Computed values

| Crystal | Space group | Theory | Result |
|---|---|---|---|
| Ba2Ca2OSe2F2 | I4/mmm, #139 | r²SCAN | hole mass (in the ab plane) 3.1 m_e; hole mass (along c) 4.1 m_e |
| Rb2KAmCl6 | R-3m, #166 | r2SCAN+rVV10 | hole mass (in the ab plane) 15 m_e |
| YAg2BiS4 | P2/m, #10 | r²SCAN | hole mass (at 19° from c) 0.13 m_e; hole mass (at 19° from the normal to the bc plane) 0.65 m_e; hole mass (along b) 0.86 m_e |
| CdZnS2 | Pmc2_1, #26 | r²SCAN | hole mass (along a) 0.51 m_e; hole mass (along b) 1.5 m_e; hole mass (along c) 1.8 m_e |
| LiSrAs | Pnma, #62 | r²SCAN | hole mass (along a) 0.29 m_e; hole mass (along c) 0.69 m_e; hole mass (along b) 0.97 m_e |
| CaBi2O4 | Fdd2, #43 | r²SCAN | hole mass (along a) 0.47 m_e; hole mass (along b) 0.56 m_e; hole mass (along c) 1.6 m_e |
| RbTl2InBr4 | P2/m, #10 | r2SCAN+rVV10 | hole mass (at 13° from [10−1]) 0.39 m_e; hole mass (across that direction) 0.40 m_e |
| HfZrSe6 | Pm, #6 | r2SCAN+rVV10 | hole mass (along b) 0.27 m_e; hole mass (along a) 2.1 m_e; hole mass (normal to the ab plane) 3.0 m_e |